AM05 predicts that the indium gallium selenide In5Ga3Se8 in No. 5 has a mean electron effective mass of 0.33 electron masses. rev-vdW-DF2 gives Br6CsGe2K in No. 6 (uniaxial [100] strain of -2%) a mean electron effective mass of 0.56 electron masses. GGA-PBEsol predicts that PbTi2SnO6 in P4/mmm (at 1.5 GPa) (remark: doubtful) has a mean electron effective mass of 0.64 electron masses. WC predicts that Ge2Sc2Se5 in No. 164 has a mean electron effective mass of 0.23 electron masses.